Calculated properties

monoclinic IrPb2CaO6 (P2_1/c) was studied in DFT-r2SCAN, where its net magnetization equals 0.00 μB/atom.
Within DFT-PBE, chalcopyrite CaGeN2 is found to have a net magnetization of 0.00 μB/atom.
cubic CdCu2O4 (Fd-3m) was studied in r2SCAN+rVV10, where its net magnetization equals 0.57 μB/atom.
Y3RhTe4 (Amm2) was studied in r2SCAN+rVV10, where its net magnetization equals 0.00 μB/atom.
Within DFT-r2SCAN, KNi4Al2As2 (I4/mmm) is found to have a net magnetization of 0.00 μB/atom.
KAuTe (Imma) was studied in DFT-r2SCAN, where its net magnetization equals 0.00 μB/atom.
Within DFT-r2SCAN, tetragonal Mn2LaSr2O7 (I4mm) (remark: the magnetic order is undecided) is found to have a net magnetization of 0.58 μB/atom.
Within DFT-r2SCAN, tetragonal IrYB (I4_1md) is found to have a net magnetization of 0.00 μB/atom.
Within DFT-PBE, monoclinic Ir6Er2B (Cm) (remark: 4f moments left out) is found to have a net magnetization of 0.00 μB/atom.
Within r2SCANh, BaHo2PdO5 (P4/mbm) (remark: 4f moments left out) is found to have a net magnetization of 0.00 μB/atom.
triclinic Al2Rb2Se3S (P1) was studied in r2SCAN+rVV10, where its net magnetization equals 0.00 μB/atom.
Within DFT-r2SCAN, rhombohedral AlInSe3 (R3m) is found to have a net magnetization of 0.00 μB/atom.
tetragonal AlSr2LiSi2 (P-4m2) was studied in DFT-PBE, where its net magnetization equals 0.00 μB/atom.
tetragonal ZnCu2GeSe4 (I-4) was studied in DFT-HSE06, where its net magnetization equals 0.00 μB/atom.
Within DFT-PBE, rhombohedral Al2Pa (R-3m) is found to have a net magnetization of 0.00 μB/atom.
Within DFT-r2SCAN, La2OF4 (Cc) is found to have a net magnetization of 0.00 μB/atom.